- gaseous RhCl(PF3)2, at 10 Pa with 100 Pa N2 as the bath gas: r2SCAN-D4//PBE0-D3(BJ) (remark: not checked against measurements) log10 of the equilibrium fraction of formula units that are monomers (100 °C) -9.4, log10 of the equilibrium fraction of formula units that are monomers (200 °C) -5.8, log10 of the equilibrium fraction of formula units that are monomers (300 °C) -3.5, log10 of the equilibrium fraction of formula units that are monomers (400 °C) -1.9